{"formula": "Bi4As2Se3", "sg": "P-3m1", "xc": "HSE06+D3", "theoretical least direct gap [eV]": 0.38, "theoretical band gap with spin-orbit coupling [eV]": 0.09, "density [g/cm³]": 8.55, "energy above competing phases [meV/atom]": 27}
{"formula": "nickel oxide (NiO₂)", "sg": "R-3m", "xc": "r²SCAN+U", "density [g/cm³]": 4.89}
{"formula": "TaNbS4", "sg": "Pm", "case": "(001) surface", "xc": "r²SCAN+rVV10", "surface energy [J/m2]": 0.19}
{"formula": "ScSbO₃", "sg": "R3m", "xc": "hybrid DFT (HSE06)", "theoretical band gap [eV]": 4.64}
{"formula": "Ca₂YSbO₆(111) surface", "sg": "P2₁/c", "xc": "DFT (r2SCAN)", "surface energy [J/m2]": 1.37}
{"formula": "TaNb4B6", "sg": "Cmmm", "xc": "DFT (r2SCAN)", "formation energy [eV/atom]": -0.84}
{"formula": "Zr₃GeO₈", "sg": "I-42m", "case": "neutral V_O defect, O-rich", "xc": "DFT (r2SCAN)", "formation energy [eV]": 4.39}
{"formula": "BaRh2B2", "sg": "I4/mmm", "case": "(001) surface", "xc": "DFT (r2SCAN)", "adsorption energy of H by r2SCAN [eV]": -0.90, "adsorption energy of S by r2SCAN [eV]": -2.199, "adsorption energy of H less that of S by r2SCAN [eV]": 1.30}
{"formula": "trigonal Ti₂C", "sg": "R-3m", "xc": "DFT (r2SCAN)", "density [g/cm³]": 4.52, "cohesive energy [eV/atom]": 6.39, "states at Fermi level [per eV per atom]": 0.674}
{"formula": "hafnium indium nitride (Hf₂InN)", "sg": "P6₃/mmc", "xc": "hybrid DFT (HSE06)", "magnetic moment [μB/atom]": 0.00}
{"formula": "barium gadolinium molybdenum oxide (Ba₂GdMoO₆)", "sg": "C2/m", "xc": "r²SCAN+U", "energy of a vacancy of O in a face [eV]": 4.32}
{"formula": "GeSiTe₃", "sg": "P-1", "xc": "r²SCAN+D4", "volume [Å³/atom]": 35.2}
{"formula": "SiTeS", "sg": "P2₁/c", "xc": "r²SCAN+rVV10", "bulk modulus [GPa]": 14}
{"formula": "ordered Hf₀.₅Zr₀.₅", "sg": "P-6m2", "xc": "DFT (r2SCAN)", "volume [Å³/atom]": 22.9}
{"formula": "CaAgIn₄ intermetallic", "sg": "Cmcm", "xc": "DFT (r2SCAN)", "density [g/cm³]": 6.79, "energy above competing phases [meV/atom]": 16, "cohesive energy [eV/atom]": 2.74, "states at Fermi level [per eV per atom]": 0.29}
{"formula": "ordered Mg₀.₂Cd₀.₈O", "sg": "R-3m", "xc": "DFT (r2SCAN)", "density [g/cm³]": 7.48, "energy above competing phases [meV/atom]": 38, "cohesive energy [eV/atom]": 3.58}
{"formula": "samarium silver zinc phosphide (SmAgZnP₂)", "sg": "P2/m", "xc": "a search for surface states (r²SCAN)", "remark": "may differ on a face or cut of like energy; 4f levels left out", "theoretical part of the gap that surface states fill [eV]": 0.06, "theoretical reach of filled surface states into the gap [eV]": 0.05, "theoretical reach of empty surface states into the gap [eV]": 0.01}
{"formula": "ordered Sn₀.₁₂₅Ge₀.₈₇₅", "sg": "P-43m", "xc": "r²SCAN+rVV10", "magnetic moment [μB/atom]": 0.00}
{"formula": "Cu3VSe4", "sg": "P-43m", "case": "neutral Cu vacancy, Cu-rich", "xc": "DFT (r2SCAN)", "formation energy [eV]": 1.01}
{"formula": "ScSbS₃", "sg": "Pnma", "xc": "hybrid DFT (HSE06)", "theoretical least direct gap [eV]": 2.24, "theoretical band gap with spin-orbit coupling [eV]": 2.13}
{"formula": "LaCdO", "sg": "P4/nmm", "case": "(103) surface", "xc": "DFT (r2SCAN)", "work function [eV]": 2.86}
{"formula": "YMgAg intermetallic", "sg": "P-62m", "case": "(21-30) face", "xc": "DFT (r2SCAN)", "surface energy [J/m2]": 1.10}
{"formula": "L12 NbIr₃(211) surface", "xc": "DFT (r2SCAN)", "work function [eV]": 4.79}
{"formula": "ordered Mg₀.₂Cd₀.₈Te", "sg": "I-4m2", "xc": "r²SCAN+rVV10", "formation energy [eV/atom]": -0.62}